| formula | symmetry | method | magnetic moment [μB/atom] |
|---|---|---|---|
| MoScAgO₅ | C2/c | DFT-r2SCAN | 0.00 |
| Ti2CrSn4 | C2/m | DFT-r2SCAN | 0.01 |